Computed values

rev-vdW-DF2 predicts that atomic N adsorbed on bare ZrN(100) (coverage 0.73 per nm²) has a d_min(N_ads-Zr_surf) of 2.01 Å.